Formula	Symmetry	Functional	Debye temperature ΘD from the average sound velocity [K]
Ir2NbCd	P4/mmm, #123	HSE06	287.6
WGe5C6	C222, #21	PBEsol	558.4
W2VB4	Immm	HSE06	694.8
Zn2PtZr	Cmcm, #63	PBEsol	302.9
Zn2HfSi	P4/mmm, #123	HSE06	372.5
TaWTi2C4	Pmm2	PBEsol	485.4
AgRbSeTe2	C2/c, #15	PBEsol	123.1
In2B2P3As	P-4m2	PBEsol	305.6
CdLiCsS2	I-4m2, #119	PBEsol	225.6
Ga2YLa	P4/mmm, #123	HSE06	274.2
MoRh2Al	P4/mmm	r²SCAN	525.5
Cd2MgF6	P-31m, #162	PBEsol	348.9
SnCoLiNaO4	P2/m, #10	MACE-MPA-0 (machine-learned potential)	425.0
ZnCoZr	Cmcm, #63	PBEsol	397.4
TaLiF6	C2/m, #12	PBEsol	232.7
InNaSTe	Cc, #9	PBEsol	135.5